DFT results

Q: What does HSE06 (relaxed in HSE06) give for an interstitial O2 molecule in a-InZnO with In:Zn = 1:1 (at a site beside a void where it rests at charge 0 as a triplet O2 molecule, with O bonded to Zn at 2.39 Å, and O bonded to Zn at 2.46 Å) (remark: a learned potential made the glass; not checked against measurements, and a related check on crystals missed; one site in one model)?
A: The (0/-) defect level below the bottom of the conduction band is 0.64 eV.

Task: estimate the scalar-relativistic CCSD(T) result for an isolated pair of neutral Rb and Ir atoms (lowest electronic state found, classical scattering by the repulsive part of the potential, by centre-of-mass energy) (remark: not checked against measurements).
Answer: momentum-transfer cross section at 100 eV 4.94 Å², momentum-transfer cross section at 300 eV 3.27 Å², momentum-transfer cross section at 1000 eV 1.89 Å² and momentum-transfer cross section at 3000 eV 1.04 Å²

Q: What does r2SCAN ΔSCF on r2SCAN+rVV10 geometries give for an F atom (bonded to 3 Mo of the surface) of the adsorbed product of the step WF5* → WF4* + F* (earlier: WF6 dissociates at its bond to F) on pristine Mo(110) (surface coverage 0.89 nm⁻²) (remark: not checked against measurements; the product may have lower forms)?
A: The ΔEB(F 1s) relative to W-bonded F in WF6 gas with the surface's pre-adsorption work function added is -4.11 eV, the initial-state part of BE(F 1s) + Φ(adsorbate-free surface) − BE(1s of W-bonded F in WF6 gas) is -0.90 eV and the F 1s BE shift due to final-state effects, referenced to F bound to W in WF6 vapor (WF of the adsorbate-free surface added to the BE) is -3.21 eV.

Q: What does r2SCAN+rVV10 give for the ligand transfer F* + BCl3 → Cl* + BFCl2, which hands Cl to a top Hf atom (originally bonded to 5 F and 3 O; already with 1 Cl in place of as many F) on fluorinated m-HfO2(-111), F areal density 18.3 × 10¹⁴ cm⁻² (simulation cell with a 1.31 nm² cross-section parallel to the surface) (remark: not checked against measurements; the starting surface has a lower form; the surface is metastable, as it has a lower form)?
A: The E_ads of the reactant prior to reaction (more negative = stronger binding) is -0.43 eV.

Q: What does PBEsol + transition-state theory with r2SCAN vibrations give for the Nb adatom on Al/Nb-terminated D022 Al3Nb(112) (unreconstructed surface) (remark: the same calculation in r2SCAN missed its lab check on pure metals' adatoms; its lowest form is Nb on Al's site plus Al adatom; a lower path may exist; uses lower magnetic states in which it wasn't relaxed)?
A: The log10 D_defect (cm²/s) at 300 °C, ⊥ [11-1] is -16.9, the log10 of the surface-layer thickness–diffusivity product for mass transport (δD, cm^3 s^-1), 100 °C, across [11-1], at exact stoichiometry is -60.3, the log10 of the surface-layer thickness–diffusivity product for mass transport (δD, cm^3 s^-1), 300 °C, across [11-1], at exact stoichiometry is -42.6 and the log10 of the surface-layer thickness–diffusivity product for mass transport (δD, cm^3 s^-1), 400 °C, across [11-1], at exact stoichiometry is -37.7.

Q: What does r2SCAN give for interstitial H next to interstitial H in alpha-Al2O3 (R-3c) (in its lowest form at each charge) (remark: not checked against measurements)?
A: The relaxation volume ΔV_rel of the +2 charge state, Fermi energy at the valence band edge is 8.4 Å^3, the trace of the relaxation volume tensor for q = +2, EF at the CBM is 24.3 Å^3, the change in formation energy per unit tensile biaxial strain in the (001) plane for charge state +2 with the Fermi level at the valence band maximum is 28 meV/%, the strain sensitivity of the defect formation energy under [100] uniaxial tensile stress, signed minimum over orientations (q = +2, Fermi level at VBM) is -8 meV/% and the formation energy change per unit tensile strain under [100] uniaxial stress, highest value over orientations, q = +2, EF at the valence band maximum is 19 meV/%.

Task: estimate the r2SCAN with semicore states result for an O atom (bonded to 1 In and 2 Ga at 1.84 to 2.19 Å) in a-In–Ga–Zn–O with cation ratio In:Ga:Zn = 2:1:1 (no defects, quench #6) (remark: such values missed their lab check; a learned potential made the glass).
Answer: oxygen-17 quadrupolar coupling C_Q 5.13 MHz

Q: What does rev-vdW-DF2//r2SCAN+rVV10 give for the etch reaction ZnCl2(s) + CO(g) → ZnCl2(CO)(g) of ZnCl2 bulk (Pna21) (remark: only r2SCAN+rVV10 has a lab check's verdict)?
A: The ΔE_overall per atom removed is 1.18 eV.

Task: estimate the B2GP-PLYP-D3(BJ)//ωB97X-D3(BJ) result for O⁻ production by DEA to gas-phase OAc with CH3CO as the neutral fragment (parent molecule: the neutral radical of the acetato ligand) (remark: not checked against measurements).
Answer: thermochemical onset at 0 K 2.94 eV

Q: What does vdW-DF2 give for NH3 adsorbed on Pt(111), with a quarter layer of O in fcc hollows (2×2) (coverage 0.94 per nm², intact)?
A: The minimum N-Pt distance between adsorbate N and surface Pt is 2.24 Å.

Task: estimate the dielectric-dependent range-separated hybrid r2SCAN result for Te adatom on free-standing monolayer 2H-WS2 (remark: a charge is only barely stable; such values missed their lab check).
Answer: acceptor ionization energy (0/-) 2.86 eV, (0/-) defect level below the bottom of the conduction band 0.07 eV and (0/-1) transition level referenced to vacuum -3.57 eV

Task: estimate the rev-vdW-DF2 result for W(110) with adsorbed SiH4 and no other surface species or termination layer (non-dissociative adsorption, θ = 0.88 nm⁻²) (remark: partly dissociated, with a bond stretched by over 18%; at best metastable, as a reacted form is lower in r2SCAN+rVV10).
Answer: minimum Si-W distance between adsorbate Si and surface W 2.52 Å